## Si(100)-(2×1) with one Si–NH$_2$ and one Si–H on every dimer (same-side NH$_2$ ordering along the row), reaction N-H* + GaMe3 → N-GaMe2* + CH4 (first ligand exchange), 1.18 nm² supercell
transition-state theory on HSE06-D3(BJ)//r²SCAN+rVV10 with a CCSD(T) cluster correction results
remark: r2SCAN+rVV10 missed its lab check on barriers
base-10 logarithm of the forward reaction rate (s⁻¹ per vacant site) for the gaseous reactant at 1 Torr and 100 °C: -5.2
base-10 logarithm of the forward reaction rate (s⁻¹ per vacant site) for the gaseous reactant at 1 Torr and 200 °C: -4.1
base-10 logarithm of the forward reaction rate (s⁻¹ per vacant site) for the gaseous reactant at 1 Torr and 300 °C: -3.3
base-10 logarithm of the forward reaction rate (s⁻¹ per vacant site) for the gaseous reactant at 1 Torr and 400 °C: -2.8
log10 surface reaction rate constant (s⁻¹, from the adsorbed state, 100 °C): -4.3
log10 surface reaction rate constant (s⁻¹, from the adsorbed state, 200 °C): -0.4